Computed values

Within HSE06, bismuth trichloride (R$\bar{3}$c) is found to have a calculated minimum vertical gap between the valence and conduction bands of 3.03 eV.
GeOsSe (Pmn2$_{1}$) was studied in r2SCAN+rVV10, where its shear elastic modulus equals 114 GPa and its E-modulus equals 275 GPa.
Within r2SCAN, Cu$_{2}$AuVSe$_{4}$ (copper gold vanadium selenide) (P$\bar{3}$m1) (remark: the magnetic order is undecided) is found to have a largest atomic magnetic moment of 1.76 Bohr magnetons, a spontaneous magnetization of 0.12 T, an unsigned degree of spin polarisation at E$_{F}$ of 33 % and an E(lowest non-FM order) − E(FM) of 2 meV per magnetic atom.
Ni$_{3}$CuP$_{8}$ (nickel copper phosphide) (P2/m) (spin polarisation off) was studied in r2SCAN, where its mass per unit volume equals 4.79 g/cm3, its cohesive energy equals 4.04 eV per atom and its density of states at the Fermi level equals 0.302 per eV per atom.